r²SCAN gives Hf2MoRe3 (Amm2) a calculated band gap of 0.00 eV.

DD-r2SCANH predicts that NaAlC4 (P42/nnm) has a calculated band gap of 6.33 eV.

r²SCAN gives Fe2HfN2 (P-3m1) a calculated band gap of 0.00 eV.

HSE gives NbCoGe (Pnma) a calculated band gap of 0.00 eV.

HSEsol gives BaY2Se4 (C2/m) a calculated band gap of 2.36 eV.

r2SCAN+rVV10 predicts that CsRb3NaI3 (Pm-3m) has a calculated band gap of 1.10 eV.

HSE06 with spin-orbit coupling gives Li5CuSe3 (Imm2) a calculated band gap of 3.10 eV.

HSE gives NaBi(BO3)2 (R-3c) a calculated band gap of 3.17 eV.

HSE predicts that Rb2CaTa2O7 (I4/mmm) has a calculated band gap of 3.60 eV.

HSE gives Na2CaHfF8 (I-4) a calculated band gap of 9.38 eV.

GGA-PBE gives ScNiAs (P-62m) a calculated band gap of 0.00 eV.

HSE gives VO2F (P21/c) a calculated band gap of 3.07 eV.

r2SCAN+U predicts that monoclinic ferric arsenate has a calculated band gap of 2.97 eV.

r²SCAN predicts that Sr5CuF12 (Amm2) has a calculated band gap of 0.75 eV.

r²SCAN gives Na3Ni4O8(O2) (Cm) a calculated band gap of 0.21 eV.

r2SCAN0 gives aluminum orthoborate (P21/c) a calculated band gap of 9.90 eV.